Q: What does r²SCAN give for a (110)-oriented YScAuAg surface in F-43m (7.4 Å film)?
A: The N(E) within ~0.2 eV of EF is 0.891 states/eV per atom.

Task: estimate the r²SCAN result for the (100) surface of Ag3Cu4 in I4/mmm (4.2 Å film).
Answer: N(E) within ~0.2 eV of EF 0.261 states/eV per atom

Task: estimate the OFR2 result for ordered Hf0.6Ti0.4C in C2/m.
Answer: N(E) within ~0.4 eV of EF 0.149 states/eV per atom

Task: estimate the HSE result for Y8As4P3S in R-3m.
Answer: N(E) within ~0.4 eV of EF 0.147 states/eV per atom

Task: estimate the BEEF-vdW result for a neutral Pt-site vacancy (VPt) in Pt2CuZn in R-3m (36-atom cell, from the pure elements) (remark: doubtful: it includes the strain energy of another functional's geometry).
Answer: ΔEf 1.10 eV

Task: estimate the GGA-PBEsol result for a (10-11)-oriented TiAu3Zn3 surface in R-3 (11.0 Å film).
Answer: net magnetization 0.00 μB per atom

Q: What does DFT-LDA give for a (010)-oriented V3W2Mo3 surface in Immm (10.9 Å film)?
A: The theoretical band gap is 0.00 eV.

Q: What does HSEsol give for a (110)-oriented Sc3Zr surface in P4/mmm (11.3 Å film)?
A: The theoretical band gap is 0.00 eV.

Q: What does r2SCAN+D4 give for a (100)-oriented Cs2Rb2OAt2 surface in I4/mmm (14.2 Å film)?
A: The surface formation energy is 0.20 J/m².

Q: What does HSE12s give for Sr2Zr2Sb2OF2 in I4/mmm?
A: The N(E) within ~0.4 eV of EF is 0.237 states/eV per atom.

Q: What does HSE give for a (100)-oriented KLi2Sb surface in Pmmn (14.2 Å film)?
A: The surface formation energy is 0.51 J/m².

Task: estimate the GGA-PBEsol result for Zn incorporated on the Al sublattice (ZnAl) (site 2 of 3) in ordered In0.25Al0.75P in Pm (1 in 12).
Answer: substitutional energy 1.43 eV

Q: What does GGA-PBEsol give for Cd incorporated on the In sublattice (CdIn) in Pt7In in Fm-3m (1 in 8) (remark: doubtful)?
A: The substitutional energy is 0.48 eV.

Task: estimate the GGA-PBEsol result for a (111)-oriented L12 Pt3In surface in Pm-3m (4.6 Å film) (remark: doubtful).
Answer: N(E) within ~0.2 eV of EF 1.034 states/eV per atom

Task: estimate the DFT-LDA result for Hf8Si in I4/mmm (remark: doubtful: it includes the strain energy of another functional's geometry).
Answer: E_f -0.11 eV per atom

Task: estimate the GGA-PBEsol result for a (100)-oriented SrPdNiGa5 surface in Imm2 (10.0 Å film).
Answer: electron work function 4.07 eV